At the HSE06 level, AlGaTe5 (space group I-4) (remark: doubtful: it includes the strain energy of another functional's geometry) shows an energy of mixing from Ga2Te5 and Al2Te5 in the I4/m structure of 0.727 meV/atom.